{"formula": "tetragonal Mg2CdZnS4", "sg": "I-42m", "case": "point defect Cd_Zn, at the chemical potential limit most favorable to the defect", "xc": "r2SCAN with HSE06 band edges", "formation energy with the Fermi level at midgap [eV]": 0.06}
{"formula": "wurtzite-stannite Ag2HgSnSe4", "case": "point defect Li_Hg, at the chemical potential limit most favorable to the defect", "xc": "r2SCAN+rVV10 with HSE06 band edges", "remark": "further charges may be stable", "formation energy with the Fermi level at midgap [eV]": 0.30}